- amorphous HfO₂/amorphous Al₂O₃ heterostructure, O vacancy (charge 0; 3.1 Å into the amorphous Al2O3 from the interface; nearest its centre are Al at 1.6 Å, Al at 1.6 Å and Al at 1.8 Å) in a stack: PBEsol on HSE06 geometries (remark: atoms' shifts narrowly missed their lab check; one small model of the interface) initial-state Al 2p binding-energy shift caused by the defect (one atom 3.2 Å from the defect's centre) -0.01 eV, initial-state Al 2p binding-energy shift caused by the defect (one atom 3.4 Å from the defect's centre) -0.03 eV, initial-state O 1s binding-energy shift caused by the defect (one atom 3.5 Å from the defect's centre) -0.05 eV, initial-state O 1s binding-energy shift caused by the defect (one atom 3.6 Å from the defect's centre) 0.05 eV